Calculated properties

r2SCAN+rVV10 run on orthorhombic (Pca2_1) Hf0.5Zr0.5O2(001) ferroelectric capacitor with Ta-terminated TaN(111) electrodes at zero bias, 8 cation planes thick, ordered alloy, rock-salt TaN strained to fit the film, abrupt single-domain model, polarization counted from cubic fluorite, with 1/2 O removed for each outermost cation at its top interface, polarized away from the top interface (remark: the same calculation in HSE06 missed its lab check; an electrode reconstructed) finished: electron barrier (interface that the polarization points away from) = 1.28 eV, electron barrier (interface that the polarization points toward) = 1.84 eV, hole barrier (interface that the polarization points away from) = 3.34 eV, hole barrier (interface that the polarization points toward) = 2.78 eV
LDA on r2SCAN+rVV10 geometries run on orthorhombic (Pca2_1) HfO2(001) ferroelectric capacitor with Ti-terminated TiN(111) electrodes at zero bias, 8 cation planes thick, rock-salt TiN strained to fit the film, abrupt single-domain model, polarization counted from cubic fluorite, with 1/2 F added for each outermost cation at its top interface, polarized toward the top interface (remark: the same calculation in HSE06 missed its lab check) finished: electron barrier (interface that the polarization points away from) = 0.84 eV, electron barrier (interface that the polarization points toward) = 0.63 eV, hole barrier (interface that the polarization points away from) = 3.45 eV, hole barrier (interface that the polarization points toward) = 3.66 eV
RPBE on r2SCAN+rVV10 geometries run on orthorhombic (Pca2_1) ZrO2(001) ferroelectric capacitor with N-terminated WN(0001) electrodes at zero bias, 8 cation planes thick, NiAs-type WN strained to fit the film, abrupt single-domain model, polarization counted from cubic fluorite (remark: the same calculation in HSE06 missed its lab check; the electrode is strained by up to 6.8%; an electrode reconstructed) finished: electron barrier (interface that the polarization points away from) = 0.94 eV, electron barrier (interface that the polarization points toward) = 2.95 eV, hole barrier (interface that the polarization points toward) = 1.03 eV
TASK on r2SCAN+rVV10 geometries run on a shorted capacitor of wurtzite Al0.67Sc0.33N (0001) between Ti-ended TiN(111) electrodes, 8 cation planes thick, ordered alloy with zigzag chains of the rarer cation, rock-salt TiN strained to fit the film, abrupt single-domain model, with 1/3 H added for each outermost cation at its top interface, polarized toward the top interface (remark: the same calculation in HSE06 missed its lab check; the electrode is strained by up to 5.6%) finished: electron barrier (interface that the polarization points away from) = 0.95 eV, electron barrier (interface that the polarization points toward) = 1.77 eV, hole barrier (interface that the polarization points away from) = 3.06 eV, hole barrier (interface that the polarization points toward) = 2.25 eV
LDA on r2SCAN+rVV10 geometries run on short-circuited MoSi2(110)/wurtzite Al0.86Sc0.14N(0001)/MoSi2(110) capacitor, 8 cation planes thick, ordered alloy with zigzag chains of the rarer cation, tetragonal MoSi2 strained to fit the film, abrupt single-domain model (remark: the same calculation in HSE06 missed its lab check; the electrode is strained by up to 7.5%; an electrode reconstructed) finished: electron barrier (interface that the polarization points away from) = 1.45 eV, electron barrier (interface that the polarization points toward) = 1.67 eV, hole barrier (interface that the polarization points away from) = 1.98 eV, hole barrier (interface that the polarization points toward) = 1.75 eV
PBEsol on r2SCAN+rVV10 geometries run on short-circuited Ir(110)/Hf0.5Zr0.5O2(100)/Ir(110) capacitor with a tetragonal (P42/nmc) film, 8 cation planes thick, ordered alloy, clamped to the polar phase's lattice, pseudocubic indices, fourfold axis in the plane along the polar phase's long axis, fcc Ir strained to fit the film, abrupt single-domain model (remark: the same calculation in HSE06 missed its lab check) finished: electron barrier (mean of both interfaces) = 1.69 eV, hole barrier (mean of both interfaces) = 2.56 eV
PBEsol on r2SCAN+rVV10 geometries run on short-circuited Cu(111)/Hf0.5Zr0.5O2(001)/Cu(111) capacitor with a polar Pca2_1 film, 8 cation planes thick, ordered alloy, fcc Cu strained to fit the film, abrupt single-domain model, polarization counted from cubic fluorite (remark: the same calculation in HSE06 missed its lab check) finished: electron barrier (interface that the polarization points toward) = 2.42 eV, hole barrier (interface that the polarization points toward) = 1.63 eV
RPBE on r2SCAN+rVV10 geometries run on a shorted capacitor of wurtzite Al0.67Sc0.33N (0001) between Mo(110) electrodes, 8 cation planes thick, ordered alloy with zigzag chains of the rarer cation, bcc Mo strained to fit the film, single domain, with Mg in place of all the outermost cations at its top interface, polarized toward the top interface (remark: the same calculation in HSE06 missed its lab check; an interface reacted) finished: electron barrier (interface that the polarization points away from) = 0.68 eV, electron barrier (interface that the polarization points toward) = 0.89 eV, hole barrier (interface that the polarization points away from) = 2.16 eV, hole barrier (interface that the polarization points toward) = 1.95 eV
PBEsol on r2SCAN+rVV10 geometries run on short-circuited Ru(0001)/Hf0.5Zr0.5O2(111)/Ru(0001) capacitor with a polar Pca2_1 film, 6 cation planes thick, ordered alloy, hcp Ru strained to fit the film, abrupt single-domain model, polarization counted from cubic fluorite, with V in place of all the outermost cations and 1/2 O added for each outermost cation at its top interface, polarized away from the top interface (remark: the same calculation in HSE06 missed its lab check; sensitive to spin) finished: electron barrier (interface that the polarization points away from) = 1.78 eV, electron barrier (interface that the polarization points toward) = 1.79 eV, hole barrier (interface that the polarization points away from) = 2.18 eV, hole barrier (interface that the polarization points toward) = 2.18 eV
PBEsol on r2SCAN+rVV10 geometries run on short-circuited TiC(110)/wurtzite AlN(0001)/TiC(110) capacitor, 8 cation planes thick, rock-salt TiC strained to fit the film, single domain (remark: the same calculation in HSE06 missed its lab check; an electrode reconstructed; an interface reacted) finished: electron barrier (interface that the polarization points away from) = 2.22 eV, electron barrier (interface that the polarization points toward) = 1.83 eV, hole barrier (interface that the polarization points away from) = 1.99 eV, hole barrier (interface that the polarization points toward) = 2.38 eV
PBEsol with a finer k-mesh on r2SCAN+rVV10 geometries run on tetragonal (P4mm) KNbO3(001) sandwiched between short-circuited V(001) electrodes, 16 cation planes thick, ending in NbO2 below and KO above, bcc V strained to fit the film, abrupt single-domain model, polarized away from the top interface, reached by spontaneous reversal from the opposite polarity (remark: the same calculation in HSE06 missed its lab check; the electrode is strained by up to 5.8%; sensitive to the k-mesh; carriers spilled into the film in r2SCAN+rVV10, so barriers and fields reflect a pinned band edge, not the interface) finished: electron barrier (interface that the polarization points away from) = -0.29 eV, electron barrier (interface that the polarization points toward) = -0.14 eV, hole barrier (interface that the polarization points away from) = 1.84 eV, hole barrier (interface that the polarization points toward) = 1.70 eV
r2SCAN+rVV10 run on a shorted capacitor of polar (Pca21) ZrO2 (001) between Ti-ended TiN(111) electrodes, 8 cation planes thick, rock-salt TiN strained to fit the film, abrupt single-domain model, polarization counted from cubic fluorite, with 1 O removed for each outermost cation at its top interface, polarized away from the top interface (remark: the same calculation in HSE06 missed its lab check; a band edge is near the Fermi level in r2SCAN+rVV10, so carriers may spill into the film; electrons in the film probably pin an interface's barrier) finished: electron barrier (interface that the polarization points away from) = 1.13 eV, electron barrier (interface that the polarization points toward) = 0.28 eV, hole barrier (interface that the polarization points away from) = 3.31 eV, hole barrier (interface that the polarization points toward) = 4.16 eV